Calculated properties

An ordered monolayer of the thiol C11H24OS (R-SH → RS* + ½ H2, R = 11-hydroxyundecyl) on bare NiAl(110) (3.46 molecules per nm², 2 per cell) was studied in r²SCAN+rVV10 on rev-vdW-DF2 geometries (remark: not checked against measurements), where its monolayer formation energy per molecule from the uncoated substrate and the vapor (negative values favorable) equals -2.15 eV and its bare-surface work function Φ_0 equals 4.86 eV.
An ordered monolayer of the carboxylic acid C7H6O2 (R-COOH → RCOO* + H*, R = phenyl, H* on a surface anion) on bare m-ZrO₂(001) surface (packing density 2.48 molecules/nm², 2 per supercell) was studied in rev-vdW-DF2 (remark: not checked against measurements; the surface may rebuild to a lower form; includes a rearrangement of the surface), where its monolayer formation energy per molecule from the uncoated substrate and the vapor (negative values favorable) equals -2.71 eV and its area-normalized reaction energy with respect to the uncoated substrate and the vapor (negative values favorable) equals -6.7 eV/nm².